At the PBE level, MnS (space group Cmc2₁, orthorhombic) shows a theoretical band gap of 1.5 eV.
At the r2SCAN level, Ba₃La₂Bi₃ (space group P4̄m2, tetragonal) (remark: doubtful: it includes the strain energy of another functional's geometry) shows an E_f of -0.7 eV atom⁻¹.